Calculated properties

Crystal  System  Functional  Remark  Result
bare Mo(110)  reaction MoF6 → MoF4* + F* + F* at a full inhibitor layer of pyridine (bound by pyridine → C5H4N* + ½ H2; 4.6 per nm²), 1.54 nm² cell  rev-vdW-DF2//r2SCAN+rVV10  not checked against measurements; the inhibitors move aside, over an unknown barrier; the top may be a constrained point on the way into the layer  ΔE‡ relative to the separated reactants -1.04 eV
clean (0001) facet of Ru  reaction Ru(acac)2(CO)2 → Ru(acac)(CO)2* + acac* (Ru(acac)2(CO)2 = bis(acetylacetonato)dicarbonylruthenium) at a full inhibitor layer of butanethiol (bound by BuSH → C4H9S* + ½ H2; 5.7 per nm²), less one molecule per cell,, 1.57 nm² cell  rev-vdW-DF2//r2SCAN+rVV10  not checked against measurements; from a constrained structure, not a true saddle  ΔE‡ relative to the separated reactants 4.01 eV; activation energy E_a referenced to the adsorbed state 4.68 eV; ΔE‡ shift of the TS level by the inhibitor (inhibited − uninhibited, best site on each) 6.73 eV
amorphous SiO2 film surface with an areal OH density of 4.1/nm²  reaction O-[C3H9Si]* + Ni(dmap)2 → O-Ni(dmap)* + [C3H9Si]dmap (Ni(dmap)2 = bis(1-dimethylamino-2-propoxo)nickel) at a full inhibitor layer of (dimethylamino)trimethylsilane (bound by SiMe3(NMe2) + H* → SiC3H9* + C2H7N; 2.8 per nm²), less one molecule per cell,, 1.45 nm² cell  optB88-vdW//r2SCAN+rVV10  not checked against measurements; one patch of a glass that a learned potential made; the slab has a lower form  ΔE‡ relative to the separated reactants 1.68 eV; activation energy E_a referenced to the adsorbed state 2.89 eV; overall reaction energy, separated reactants to separated products 1.62 eV
amorphous Al2O3 film surface with an areal OH density of 7.2/nm²  reaction [C8H19O3P]* + Mo(CO)6 → [C8H19O3P]Mo(CO)5* + CO at a full inhibitor layer of octylphosphonic acid (bound by OctPO3H2 → OctPO3H2*; 4.5 per nm²), 1.11 nm² cell  HSE06-D3(BJ)//r2SCAN+rVV10  not checked against measurements; from a constrained structure, not a true saddle; one patch of a glass that a learned potential made; the reference layer relaxed to a lower form; the slab has a lower form  ΔE‡ relative to the separated reactants 5.04 eV; activation energy E_a referenced to the adsorbed state 5.58 eV
amorphous HfO2 film surface with an areal OH density of 6.7/nm²  reaction [C4H7O2]* + Hf(NMe2)4 → NMe2* + [C4H7O2]Hf(NMe2)3* (Hf(NMe2)4 = tetrakis(dimethylamido)hafnium) at a full inhibitor layer of butanoic acid (bound by nPrCOOH + OH* → C4H7O2* + H2O; 5.0 per nm²), 1.19 nm² cell  rev-vdW-DF2//r2SCAN+rVV10  not checked against measurements; from a constrained structure, not a true saddle; one patch of a glass that a learned potential made  ΔE‡ relative to the separated reactants 2.85 eV; activation energy E_a referenced to the adsorbed state 3.48 eV
clean (110) facet of W  reaction HfCp2Cl2 → C10H9Cl2Hf* + H* (by C-H scission; HfCp2Cl2 = dichlorobis(cyclopentadienyl)hafnium) at a full inhibitor layer of aniline (bound by aniline → C6H6N* + ½ H2; 2.7 per nm²), less one molecule per cell,, 1.48 nm² cell  rev-vdW-DF2//r2SCAN+rVV10  not checked against measurements  ΔE‡ relative to the separated reactants -0.57 eV; activation energy E_a referenced to the adsorbed state 0.66 eV; ΔE‡ shift of the TS level by the inhibitor (inhibited − uninhibited, best site on each) 1.30 eV; ΔE_rxn (separated reactants → adsorbed products) -1.40 eV
bare TiN(100) surface  reaction MoO2Cl2 → MoO2Cl2* (between the inhibitors) at a full inhibitor layer of isopropanol (bound by iPrOH → C3H7O* + ½ H2; 5.0 per nm²), less one molecule per cell,, 1.78 nm² cell  optB88-vdW//r2SCAN+rVV10  not checked against measurements; a lower path may exist; the top may be a constrained point on the way into the layer  ΔE‡ relative to the separated reactants -0.99 eV; activation energy E_a referenced to the adsorbed state 0.60 eV
clean (111) facet of Cu  reaction [C7H8N]* + HfCl4 → Cl* + [C7H8N]HfCl3 at a full inhibitor layer of p-toluidine (bound by toluidine → C7H8N* + ½ H2; 4.0 per nm²), less one molecule per cell,, 1.48 nm² cell  r2SCAN+rVV10  not checked against measurements; from a constrained structure, not a true saddle; the products lie above the transition state; the top may be a constrained point on the way into the layer  ΔE‡ relative to the separated reactants -0.08 eV
amorphous Ta2O5 with 4.7 OH per nm², carrying the product of Ru(PhEt)(Et-chd) → RuC8H12* + C8H10* (and then C8H10 leaves to the gas)  reaction Ru(Et-chd)* + H2 → Ru(H2)* + Et-chd (with the co-reactant's H-H bond parted), 1.27 nm² cell  optB88-vdW//r2SCAN+rVV10  not checked against measurements; a barrierless path may exist; a higher saddle may lie on the way; a lower path may exist; one patch of a glass that a learned potential made; the precursor's own reaction is doubtful; the slab has a lower form  ΔE‡ relative to the separated reactants 1.16 eV
hydroxylated monoclinic ZrO2(-111) (4.5 bridging OH per nm²) bearing the product of O-H* + MoOF4 → O-MoOF3* + HF  reaction MoOF3* + H2 → MoHF3(OH)*, 1.33 nm² cell  ωB97M-V//r2SCAN+rVV10  not checked against measurements  ΔE‡ relative to the separated reactants 1.37 eV; ΔE_rxn (separated reactants → adsorbed products) -0.10 eV